Compound; System; Theory; Result
CH2CHCH2 adsorbed on the Co/Si termination of CoSi2(110); -; rev-vdW-DF2; "shortest C–Co bond length between adsorbate and surface 2.04 Å; shortest C–Si bond length between adsorbate and surface 1.93 Å; longest C-H bond length in the adsorbate 1.10 Å; maximum C-C bond length within the adsorbate 1.50 Å"
acac adsorbed on Al/Co-terminated CoAl(110); acac: acetylacetonate; rev-vdW-DF2; "shortest C–Co bond length between adsorbate and surface 1.99 Å; shortest O–Al bond length between adsorbate and surface 1.91 Å; shortest O–Co bond length between adsorbate and surface 2.04 Å; shortest C–Al bond length between adsorbate and surface 2.32 Å; maximum C-C bond length within the adsorbate 1.51 Å; longest C-O bond length in the adsorbate 1.41 Å"